{"compound": "Ni3Co8", "space_group": "C2/m, #12", "method": "r²SCAN", "elastic constant (C11) [GPa]": 364, "elastic constant (C12) [GPa]": 183, "elastic constant (C13) [GPa]": 113, "elastic constant (C22) [GPa]": 289, "elastic constant (C23) [GPa]": 184, "elastic constant (C33) [GPa]": 366}
{"compound": "Pt4YLa3", "space_group": "P-1, #2", "method": "r²SCAN", "elastic constant (C45) [GPa]": -5.3, "elastic constant (C46) [GPa]": -1.1, "elastic constant (C56) [GPa]": -1.0}
{"compound": "RuInSr2O6", "space_group": "C2/m, #12", "method": "r²SCAN", "elastic constant (C11) [GPa]": 267, "elastic constant (C12) [GPa]": 91.5, "elastic constant (C13) [GPa]": 125, "elastic constant (C22) [GPa]": 258, "elastic constant (C23) [GPa]": 115, "elastic constant (C33) [GPa]": 259}
{"compound": "PdCu2Au", "space_group": "Fm-3m", "method": "r²SCAN", "remark": "elastically unstable", "elastic constant (C11) [GPa]": 148, "elastic constant (C12) [GPa]": 177, "elastic constant (C44) [GPa]": 93.7}